| crystal | system | functional | result |
|---|---|---|---|
| 2H-WSe2 | Ni at the W position (Ni_{W}) | DD-RSH-CAM | dNN(Ni–Se) at q = +1 2.45 Å; Δr(Ni) from the lattice site, q = +1 0.24 Å; dNN(Ni–Se) at q = 0 2.43 Å; Δr(Ni) from the lattice site, q = 0 0.32 Å; dNN(Ni–Se) at q = -1 2.46 Å; Δr(Ni) from the lattice site, q = -1 0.20 Å |
| 2H-MoSe2 | interstitial Ni atom (Ni_{i}) | DD-RSH-CAM | dNN(Ni–Se) at q = +2 2.52 Å; dNN(Ni–Se) at q = +1 2.30 Å; dNN(Ni–Se) at q = 0 2.31 Å |